Relaxed structures from a DFT study of these cases:
- MoCl5 adsorbed on a full inhibitor layer of octylphosphonic acid (bound by OctPO3H2 → PC8H18O3* + ½ H2; 5.0 per nm²) on bare TiN(100)
- the reaction MoCl5 → MoCl4* + Cl* at a full inhibitor layer of octylphosphonic acid (bound by OctPO3H2 → PC8H18O3* + ½ H2; 5.0 per nm²) on bare TiN(100)
- the reaction [C8H17O3P]H* + MoCl5 → [C8H17O3P]MoCl4* + HCl at a full inhibitor layer of octylphosphonic acid (bound by OctPO3H2 → PC8H18O3* + ½ H2; 5.0 per nm²) on bare TiN(100)
- MoCl5 adsorbed on a full inhibitor layer of octylphosphonic acid (bound by OctPO3H2 → PC8H18O3* + ½ H2; 5.0 per nm²), less one molecule per cell, on bare TiN(100)
- the reaction MoCl5 → MoCl4* + Cl* at a full inhibitor layer of octylphosphonic acid (bound by OctPO3H2 → PC8H18O3* + ½ H2; 5.0 per nm²), less one molecule per cell, on bare TiN(100)
- the reaction [C8H17O3P]H* + MoCl5 → [C8H17O3P]MoCl4* + HCl at a full inhibitor layer of octylphosphonic acid (bound by OctPO3H2 → PC8H18O3* + ½ H2; 5.0 per nm²), less one molecule per cell, on bare TiN(100)

They can include metastable forms and reference structures, such as a clean host or a free molecule. Learned potentials proposed many of the starting structures, and made any amorphous part.

A slab (C64Cl4H143MoN80O24P8Ti80, net moment 2.8 μB), relaxed in r2SCAN+rVV10 with the first 80 atoms held:
404
Lattice="13.3585 0 0 0 13.3585 0 0 0 35" pbc="T T F"
N 0 0 6
N 6.679 0 6
Ti 4.676 0.668 6
Ti 11.355 0.668 6
N 2.672 1.336 6
N 9.351 1.336 6
Ti 0.668 2.004 6
Ti 7.347 2.004 6
N 5.343 2.672 6
N 12.023 2.672 6
Ti 3.34 3.34 6
Ti 10.019 3.34 6
N 1.336 4.008 6
N 8.015 4.008 6
Ti 6.011 4.676 6
Ti 12.691 4.676 6
N 4.008 5.343 6
N 10.687 5.343 6
Ti 2.004 6.011 6
Ti 8.683 6.011 6
N 0 6.679 6
N 6.679 6.679 6
Ti 4.676 7.347 6
Ti 11.355 7.347 6
N 2.672 8.015 6
N 9.351 8.015 6
Ti 0.668 8.683 6
Ti 7.347 8.683 6
N 5.343 9.351 6
N 12.023 9.351 6
Ti 3.34 10.019 6
Ti 10.019 10.019 6
N 1.336 10.687 6
N 8.015 10.687 6
Ti 6.011 11.355 6
Ti 12.691 11.355 6
N 4.008 12.023 6
N 10.687 12.023 6
Ti 2.004 12.691 6
Ti 8.683 12.691 6
Ti 0 0 8.112
Ti 6.679 0 8.112
N 4.676 0.668 8.112
N 11.355 0.668 8.112
Ti 2.672 1.336 8.112
Ti 9.351 1.336 8.112
N 0.668 2.004 8.112
N 7.347 2.004 8.112
Ti 5.343 2.672 8.112
Ti 12.023 2.672 8.112
N 3.34 3.34 8.112
N 10.019 3.34 8.112
Ti 1.336 4.008 8.112
Ti 8.015 4.008 8.112
N 6.011 4.676 8.112
N 12.691 4.676 8.112
Ti 4.008 5.343 8.112
Ti 10.687 5.343 8.112
N 2.004 6.011 8.112
N 8.683 6.011 8.112
Ti 0 6.679 8.112
Ti 6.679 6.679 8.112
N 4.676 7.347 8.112
N 11.355 7.347 8.112
Ti 2.672 8.015 8.112
Ti 9.351 8.015 8.112
N 0.668 8.683 8.112
N 7.347 8.683 8.112
Ti 5.343 9.351 8.112
Ti 12.023 9.351 8.112
N 3.34 10.019 8.112
N 10.019 10.019 8.112
Ti 1.336 10.687 8.112
Ti 8.015 10.687 8.112
N 6.011 11.355 8.112
N 12.691 11.355 8.112
Ti 4.008 12.023 8.112
Ti 10.687 12.023 8.112
N 2.004 12.691 8.112
N 8.683 12.691 8.112
Ti 4.689 0.666 10.22
Ti 11.36 0.66 10.249
N 2.668 1.337 10.229
Ti 0.649 2.01 10.227
Ti 7.353 1.995 10.232
Ti 3.336 3.344 10.21
Ti 10.021 3.33 10.237
Ti 6.006 4.656 10.212
Ti 12.678 4.661 10.227
N 4.004 5.347 10.244
Ti 1.988 6.012 10.22
Ti 8.7 5.979 10.211
N 6.683 6.681 10.228
Ti 11.375 7.342 10.219
Ti 4.658 7.352 10.2
N 9.352 8.014 10.23
Ti 0.675 8.689 10.223
Ti 7.339 8.718 10.207
N 5.341 9.359 10.246
Ti 3.343 10.032 10.233
Ti 10.033 10.04 10.218
Ti 6.008 11.367 10.229
Ti 12.692 11.359 10.241
Ti 2.003 12.687 10.241
Ti 8.675 12.688 10.246
N 0.003 0 10.267
N 6.682 -0.001 10.278
N 9.353 1.329 10.27
N 5.346 2.669 10.252
N 12.015 2.664 10.278
N 1.329 4.01 10.261
N 8.016 3.998 10.257
N 10.689 5.338 10.254
N 13.357 6.675 10.259
N 2.669 8.02 10.251
N 12.028 9.351 10.253
N 1.336 10.688 10.267
N 8.018 10.694 10.257
N 4.005 12.027 10.272
N 10.687 12.028 10.274
N 3.35 3.364 12.236
Ti 6.685 6.685 12.197
N 4.705 7.324 12.238
Ti 9.347 8.009 12.206
N 11.363 0.647 12.312
N 4.675 0.685 12.262
Ti 2.68 1.357 12.291
N 0.654 2.027 12.302
N 7.352 1.984 12.295
N 10.003 3.345 12.309
N 6.006 4.708 12.294
N 12.691 4.653 12.29
N 1.993 6.034 12.281
N 8.673 6.024 12.335
N 11.336 7.36 12.297
N 0.68 8.659 12.29
N 7.36 8.667 12.318
N 3.335 10.04 12.305
N 10.032 9.988 12.283
N 6.012 11.345 12.311
N 12.686 11.358 12.326
N 2.014 12.694 12.334
N 8.67 12.698 12.332
Ti 0.028 0.002 12.393
Ti 9.341 1.32 12.393
Ti 5.358 2.681 12.385
Ti 1.312 4.02 12.411
Ti 8.016 4.028 12.374
Ti 4.005 5.34 12.35
Ti 10.668 5.34 12.386
Ti 13.343 6.686 12.372
Ti 2.675 8.004 12.371
Ti 12.026 9.341 12.361
Ti 5.375 9.359 12.363
Ti 1.323 10.68 12.39
Ti 8.018 10.674 12.393
Ti 3.979 12.033 12.428
Ti 10.702 12 12.402
Ti 12.022 2.659 12.466
Ti 6.648 13.356 12.477
O 5.58 2.811 14.325
O 10.83 5.399 14.346
O 3.007 7.984 14.286
O 5.271 9.178 14.303
O 9.54 1.332 14.432
O 11.772 2.537 14.444
O 7.851 3.946 14.418
O 1.479 4.229 14.364
O 3.792 5.27 14.403
O 13.084 6.578 14.43
O 12.241 9.334 14.397
O 8.24 10.67 14.354
O 6.345 13.299 14.44
O 1.121 10.501 14.462
O 10.523 11.787 14.469
O 4.043 12.228 14.484
Cl 2.832 1.794 14.582
Cl 0.259 0.077 14.83
P 4.068 8.708 15.115
P 6.582 3.547 15.202
P 2.53 4.917 15.232
H 5.093 5.082 15.214
P 11.814 6.171 15.212
H 11.454 8.266 15.195
H 2.569 10.258 15.242
P 9.248 11.395 15.242
H 8.829 0.13 15.267
P 10.575 2.106 15.289
H 9.18 3.749 15.278
H 1.12 6.512 15.269
P 13.29 10.015 15.308
P 5.257 12.736 15.366
H 11.883 11.597 15.457
O 5.923 4.861 15.745
O 11.102 7.481 15.719
O 1.867 6.196 15.845
H 6.675 7.188 15.805
O 3.328 9.902 15.771
O 9.841 3.344 15.906
H 6.591 10.833 15.933
O 8.649 12.702 15.856
Mo 2.555 13.324 16.048
O 12.525 11.145 16.064
O 4.586 0.378 16.326
H 7.606 1.737 16.274
H 12.775 4.351 16.308
H 10.081 9.468 16.326
H 3.75 3.274 16.429
H 4.314 6.775 16.418
H 0.054 7.978 16.445
H 11.625 0.338 16.524
C 4.71 7.782 16.499
H 1.57 8.824 16.489
C 5.854 11.442 16.452
C 6.915 2.514 16.614
C 6.236 7.743 16.638
H 6.643 8.754 16.588
C 0.499 8.951 16.628
H 4.96 10.837 16.594
C 2.99 4.011 16.69
C 12.186 5.204 16.668
C 9.482 10.32 16.654
C 10.98 1.181 16.778
H 5.957 2.001 16.763
H 8.477 9.916 16.82
H 2.098 3.429 16.935
H 11.212 4.799 16.949
H 10.021 0.778 17.118
H 4.255 8.212 17.398
H 8.401 5.998 17.537
H 12.629 2.286 17.596
H 0.425 6.337 17.596
Cl 1.624 1.328 17.719
H 4.344 5.365 17.674
H 8.351 3.608 17.824
H 11.046 11.249 17.808
Cl 2.549 11.701 17.777
C 6.29 11.907 17.847
H 7.273 12.382 17.814
C 11.598 2.057 17.871
H 11.052 3.001 17.909
C 7.378 3.121 17.935
C 3.429 4.822 17.903
C 12.839 5.875 17.879
H 6.037 6.144 18.036
C 6.586 7.085 17.962
H 8.681 7.653 18.047
C 10.025 10.899 17.957
C 0.217 9.388 18.073
H 2.674 5.572 18.157
H 12.185 6.673 18.248
C 8.052 6.775 18.229
H 0.181 10.475 18.15
H 5.58 12.656 18.206
H 6.667 3.887 18.263
H 9.427 11.765 18.26
H 12.598 9.008 18.386
H 6.96 9.944 18.458
H 8.106 1.207 18.569
H 0.401 4.072 18.633
H 10.508 8.94 18.7
H 2.26 9.313 18.668
H 4.422 3.151 18.835
H 6.203 7.718 18.774
H 5.285 10.297 18.842
C 6.292 10.735 18.821
H 13.125 0.013 18.938
H 1.42 7.789 18.885
C 7.475 2.009 18.977
C 13.119 4.882 19.008
C 1.313 8.873 18.997
H 6.484 1.558 19.12
C 3.712 3.941 19.113
C 10.006 9.847 19.063
H 11.536 12.688 19.218
C 11.558 1.476 19.283
H 12.184 4.409 19.325
H 8.972 9.551 19.27
H 2.8 3.419 19.419
C 12.216 0.12 19.536
H 10.513 1.415 19.612
H 9.851 4.947 19.597
C 8.184 6.313 19.676
H 7.466 5.502 19.846
H 12.031 2.22 19.936
H 5.182 5.283 19.91
H 1.343 6.035 19.91
H 10.309 6.605 19.957
H 11.699 10.612 20.138
H 1.655 12.745 20.093
H 9.025 2.907 20.162
C 0.418 5.535 20.217
C 9.545 5.842 20.156
C 6.705 11.112 20.236
H 7.71 11.555 20.22
C 8.049 2.433 20.319
C 4.279 4.767 20.258
H 7.852 7.131 20.329
C 10.671 10.301 20.352
H 3.112 1.331 20.55
H 3.57 5.565 20.516
C 1.088 9.219 20.459
H 0.82 10.28 20.542
H 13.12 6.332 20.592
H 6.036 11.894 20.617
H 8.695 0.427 20.719
H 10.159 11.193 20.741
H 0.604 1.589 20.847
H 7.412 3.198 20.78
H 7.341 9.133 20.763
H 0.235 8.651 20.852
H 1.497 3.851 21.019
H 11.263 8.356 21.037
H 3.125 9.622 20.984
C 12.554 13.317 21.023
H 2.681 7.929 21.118
C 1.723 13.133 21.113
H 3.894 13.203 21.083
H 5.26 3.124 21.242
H 5.69 9.486 21.224
C 6.699 9.918 21.182
C 3.046 0.51 21.268
C 8.21 1.249 21.265
C 2.321 8.949 21.31
H 12.63 12.257 21.287
C 0.508 0.649 21.405
C 0.742 4.571 21.352
C 10.695 9.216 21.418
C 4.622 3.976 21.51
H 11.721 0.355 21.617
H 7.222 0.869 21.554
H 13.216 3.978 21.603
C 9.496 5.533 21.65
H 9.675 8.848 21.594
H 11.033 4.018 21.677
H 8.665 4.845 21.838
H 1.699 12.262 21.78
H 3.713 3.542 21.939
H 6.222 5.288 22.095
H 11.613 5.635 22.08
H 10.015 1.938 22.195
C 10.779 4.942 22.202
H 9.251 6.456 22.189
H 3.159 0.93 22.273
H 2.172 5.819 22.373
H 0.504 0.925 22.467
C 9.037 1.551 22.506
C 5.328 4.838 22.548
H 12.298 10.104 22.545
H 8.165 10.717 22.537
C 1.24 5.286 22.601
C 7.177 10.24 22.591
C 11.308 9.67 22.735
H 4.679 5.682 22.819
C 2.089 9.122 22.804
H 9.661 12.876 22.774
H 0.516 6.061 22.886
H 7.932 8.276 23.024
H 1.69 10.126 22.999
H 6.509 10.982 23.047
H 8.567 2.353 23.089
H 1.315 8.417 23.136
H 10.7 10.478 23.164
H 10.693 4.706 23.265
H 12.076 7.754 23.316
H 4.113 9.629 23.3
C 9.246 0.327 23.388
H 3.759 7.916 23.402
H 6.354 3.231 23.532
H 2.148 3.555 23.502
H 6.281 8.53 23.545
C 7.264 9.012 23.49
C 3.352 8.91 23.626
C 11.447 8.541 23.749
H 8.276 13.324 23.748
C 5.731 4.09 23.809
C 1.466 4.362 23.791
H 10.465 8.083 23.92
H 0.518 3.877 24.052
H 11.159 0.915 24.216
H 4.837 3.674 24.288
H 7.391 5.38 24.335
C 10.174 0.596 24.565
C 6.482 4.978 24.792
H 2.977 5.578 24.76
C 7.76 9.341 24.89
H 13.03 9.444 24.921
H 8.748 9.81 24.853
C 2.021 5.103 24.999
H 5.866 5.829 25.097
C 3.125 9.046 25.125
C 12.041 9.004 25.071
H 9.777 1.388 25.205
H 10.312 13.064 25.181
H 1.336 5.891 25.321
H 2.749 10.042 25.374
H 7.084 10.038 25.391
H 2.389 8.318 25.475
H 7.839 8.447 25.512
H 11.409 9.763 25.539
H 6.771 4.436 25.694
H 4.046 8.887 25.689
H 2.184 4.435 25.848
H 12.147 8.178 25.778
